At the DFT-PBEsol level, BaGa4(100) surface in I4/mmm (9.1 Å film) shows an E_surf of 0.8 J/m².
According to DFT-HSE06, tetragonal BaO2 in I4/mmm has a calculated maximum bandgap in the neighbourhood of the Fermi energy of 3.845 eV and a calculated E_LUMO − E_HOMO of 3.845 eV.
At the r²SCAN+SOC level, V5Pd in C2/m (remark: doubtful: it includes the strain energy of another functional's geometry) shows a formation energy from the elements of -0.1 eV per atom.
At the DFT-r2SCAN level, Re substituting for Ta in Ba2LaTaO6 in R-3 (1 in 4) shows a calculated maximum bandgap in the neighbourhood of the Fermi energy of 2.098 eV and a calculated E_LUMO − E_HOMO of 0.000 eV.
According to DFT-r2SCAN, Ti2GaC(11-20) surface in R-3m (9.1 Å film) has a WF of 3.3 eV.
According to TM, Zr2CSi(100) surface in Pmn2_1 (6.4 Å film) has a calculated bandgap energy of 0.0 eV.
At the r²SCAN+SOC level, Ba2ThS6(100) surface in P4_2/nmc (5.5 Å film) (remark: doubtful: it includes the strain energy of another functional's geometry) shows an E_surf of 0.5 J/m².
According to DFT (LDA), CeNi2 in Fd-3m has a density of states N(E) averaged over approximately E_F ± 0.4 eV of 2.296 states/eV per atom.